Simulation summary

Compound; System; Method; Remark; Result
amorphous Ga-Zn mixed oxide with a molar Ga-to-Zn ratio of 1:5; "O atom (bonded to 4 Zn; 3.78 Å from the defect) at interstitial H (charge +1; as a hydroxyl; nearest metals Zn at 2.4 Å, Zn at 2.4 Å, Zn at 2.5 Å, Zn at 2.5 Å and Zn at 2.7 Å)"; LAK on r²SCAN geometries; "such values missed their lab check; a learned potential made the glass; the sign means little, as η is near 1"; electric quadrupole coupling constant C_Q of the O-17 nucleus -2.17 MHz
amorphous InGaZnO4; "O atom (bonded to 2 In, 1 Ga and 1 Zn; 3.66 Å from the defect) at an O vacancy holding one H (charge -1; as H on metal; the missing O was bonded to 3 In and 1 Zn; nearest metals In at 2.1 Å, In at 2.1 Å, In at 2.4 Å, Zn at 2.4 Å and Zn at 3.0 Å)"; r2SCAN; "such values missed their lab check; a learned potential made the glass; it may ionize in a larger cell; metals trap two of the electrons, and in HSE06 such forms are almost never as stable as charge +1"; "electric quadrupole coupling constant C_Q of the O-17 nucleus -3.58 MHz; asymmetry parameter η of the electric field gradient tensor 0.04"
amorphous In-Zn oxide (In:Zn = 2:1); "O atom (bonded to 3 In; 3.44 Å from the defect) at an O vacancy (charge 0; the missing O was bonded to 3 In and 1 Zn; nearest metals In at 1.7 Å, In at 2.2 Å, Zn at 2.3 Å, In at 2.7 Å and Zn at 3.4 Å)"; HSE06 on r²SCAN geometries; "such values missed their lab check; a learned potential made the glass; it may ionize in a larger cell"; electric quadrupole coupling constant C_Q of the O-17 nucleus 2.19 MHz
amorphous In-Ga mixed oxide with a molar In-to-Ga ratio of 1:2; "O atom (bonded to 1 In and 2 Ga; 3.52 Å from the defect) at interstitial H (charge +1; as a hydroxyl; nearest metals Ga at 2.5 Å, In at 2.6 Å, Ga at 2.6 Å, In at 2.7 Å and In at 2.9 Å)"; LAK on r²SCAN geometries; "such values missed their lab check; a learned potential made the glass"; electric quadrupole coupling constant C_Q of the O-17 nucleus 3.01 MHz
amorphous Ga2O3; "O atom (bonded to 3 Ga; 4.00 Å from the defect) at an O vacancy holding one H (charge -1; as H on metal; the missing O was bonded to 3 Ga; nearest metals Ga at 1.4 Å, Ga at 1.7 Å, Ga at 2.1 Å, Ga at 3.1 Å and Ga at 3.5 Å)"; HSE06 on r²SCAN geometries; "such values missed their lab check; a learned potential made the glass; metals trap two of the electrons"; electric quadrupole coupling constant C_Q of the O-17 nucleus 5.60 MHz
amorphous Ga-Zn mixed oxide with a molar Ga-to-Zn ratio of 2:1; "O atom (bonded to 3 Ga and 1 Zn; 2.60 Å from the defect) at an O vacancy (charge 0; the missing O was bonded to 2 Ga and 1 Zn; nearest metals Ga at 1.5 Å, Ga at 1.5 Å, Zn at 2.3 Å, Ga at 2.9 Å and Ga at 3.3 Å)"; LAK on r²SCAN geometries; "such values missed their lab check; a learned potential made the glass"; electric quadrupole coupling constant C_Q of the O-17 nucleus 4.11 MHz
amorphous In-Zn mixed oxide with a molar In-to-Zn ratio of 1:2; "O atom (bonded to 3 In and 1 Zn; to 3 In and 2 Zn without the defect; 2.86 Å from the defect) at an O vacancy holding one H (charge -1; as H on metal; the missing O was bonded to 3 In and 2 Zn; nearest metals In at 1.8 Å, Zn at 2.1 Å, In at 2.3 Å, In at 2.8 Å and Zn at 2.9 Å)"; r2SCAN; "such values missed their lab check; a learned potential made the glass; it may ionize in a larger cell; metals trap two of the electrons, and in HSE06 such forms are almost never as stable as charge +1"; "electric quadrupole coupling constant C_Q of the O-17 nucleus 1.76 MHz; asymmetry parameter η of the electric field gradient tensor 0.29"
amorphous indium gallium zinc oxide with an atomic ratio of In:Ga:Zn = 5:1:6; O atom (bonded to 3 In and 1 Ga at 1.88 to 2.34 Å), defect-free, melt-quenched sample 7; r²SCAN with semicore states; "such values missed their lab check; a learned potential made the glass"; electric quadrupole coupling constant C_Q of the O-17 nucleus 3.56 MHz
amorphous In-Zn mixed oxide with a molar In-to-Zn ratio of 1:3; O atom (bonded to 1 In and 2 Zn at 1.91 to 2.05 Å), defect-free, melt-quenched sample 6; LAK on r²SCAN geometries; "such values missed their lab check; a learned potential made the glass"; electric quadrupole coupling constant C_Q of the O-17 nucleus 3.75 MHz
amorphous Ga-Zn mixed oxide with a molar Ga-to-Zn ratio of 1:2; "O atom (bonded to 1 Ga and 3 Zn; 3.30 Å from the defect) at an O vacancy holding one H (charge +1; as H on metal; the missing O was bonded to 1 Ga and 2 Zn; nearest metals Ga at 1.7 Å, Zn at 1.9 Å, Zn at 3.3 Å, Zn at 3.3 Å and Ga at 3.3 Å)"; LAK on r²SCAN geometries; "such values missed their lab check; a learned potential made the glass"; electric quadrupole coupling constant C_Q of the O-17 nucleus -1.52 MHz
amorphous indium gallium zinc oxide with an atomic ratio of In:Ga:Zn = 1:3:2; "O atom (bonded to 1 In and 2 Zn; 2.68 Å from the defect) at interstitial H (charge -1; as H on metal; nearest metals Zn at 1.8 Å, In at 2.0 Å, Zn at 2.6 Å, Ga at 2.8 Å and Ga at 2.9 Å)"; LAK on r²SCAN geometries; "such values missed their lab check; a learned potential made the glass; usually not the lowest form at this charge"; electric quadrupole coupling constant C_Q of the O-17 nucleus -3.66 MHz
amorphous indium gallium zinc oxide with an atomic ratio of In:Ga:Zn = 2:3:1; "O atom (bonded to 1 In and 2 Ga; to 2 In and 2 Ga without the defect; 3.14 Å from the defect) at an O vacancy holding one H (charge +1; as H on metal; the missing O was bonded to 3 In; nearest metals In at 2.0 Å, In at 2.1 Å, In at 2.4 Å, Ga at 3.1 Å and Zn at 3.3 Å)"; HSE06 on r²SCAN geometries; "such values missed their lab check; a learned potential made the glass"; electric quadrupole coupling constant C_Q of the O-17 nucleus 5.08 MHz
amorphous indium gallium zinc oxide with an atomic ratio of In:Ga:Zn = 3:2:1; "O atom (of a hydroxyl; neighbours Zn at 2.01 Å (which has 4 O), Ga at 2.03 Å (5 O), Zn at 2.12 Å (4 O); H at 0.992 Å; 0.99 Å from the defect) at interstitial H (charge +1; as a hydroxyl; nearest metals Ga at 2.4 Å, Zn at 2.4 Å, Zn at 2.6 Å, In at 2.6 Å and In at 2.7 Å)"; HSE06 on r²SCAN geometries; "such values missed their lab check; a learned potential made the glass"; "electric quadrupole coupling constant C_Q of the O-17 nucleus -4.57 MHz; asymmetry parameter η of the electric field gradient tensor 0.80"
amorphous In-Ga mixed oxide with a molar In-to-Ga ratio of 1:5; "O atom (bonded to 1 In and 2 Ga; 3.73 Å from the defect) at interstitial H (charge -1; as a hydroxyl; nearest metals Ga at 2.5 Å, Ga at 2.6 Å, Ga at 2.8 Å, Ga at 3.0 Å and Ga at 3.2 Å)"; r2SCAN; "such values missed their lab check; a learned potential made the glass; metals trap two of the electrons, and in HSE06 such forms are almost never as stable as charge +1; includes a lasting rearrangement of the glass"; "electric quadrupole coupling constant C_Q of the O-17 nucleus 4.75 MHz; asymmetry parameter η of the electric field gradient tensor 0.58"
amorphous In-Zn mixed oxide with a molar In-to-Zn ratio of 1:5; "O atom (bonded to 2 In and 1 Zn; 2.96 Å from the defect) at an O vacancy holding one H (charge -1; as H on metal; the missing O was bonded to 2 In and 2 Zn; nearest metals Zn at 1.8 Å, In at 2.3 Å, In at 2.4 Å, Zn at 2.7 Å and Zn at 3.6 Å)"; LAK on r²SCAN geometries; "such values missed their lab check; a learned potential made the glass; it may ionize in a larger cell; metals trap two of the electrons, and in HSE06 such forms are almost never as stable as charge +1"; electric quadrupole coupling constant C_Q of the O-17 nucleus 4.52 MHz
amorphous In-Zn mixed oxide with a molar In-to-Zn ratio of 1:1; "O atom (bonded to 2 In and 2 Zn; 2.60 Å from the defect) at an O vacancy (charge +2; the missing O was bonded to 3 In and 1 Zn; nearest metals Zn at 1.8 Å, In at 2.5 Å, In at 2.7 Å, In at 2.7 Å and Zn at 3.0 Å)"; r2SCAN; "such values missed their lab check; a learned potential made the glass; includes a lasting rearrangement of the glass"; "electric quadrupole coupling constant C_Q of the O-17 nucleus -1.67 MHz; asymmetry parameter η of the electric field gradient tensor 0.49"